When Co3Ni [Pm-3m] (at 8 GPa) is calculated with optB86b-vdW+SOC (remark: doubtful: it includes the strain energy of another functional's geometry), the enthalpy with the P6̄m2 phase taken as zero is 8.65 meV/atom.